First-principles data

compound	symmetry	case	functional	result
β-indium(II) selenide	-	Sn incorporated on the In sublattice, 1 out of 16	PBE+D3	theoretical HOMO-LUMO gap 0.000 eV
Al3AsP2	P3m1, no. 156	Te incorporated on the P sublattice (site 1 of 2), 1 out of 18	DFT-PBEsol	theoretical maximum bandgap in the neighbourhood of the Fermi energy 1.204 eV; theoretical HOMO-LUMO gap 0.000 eV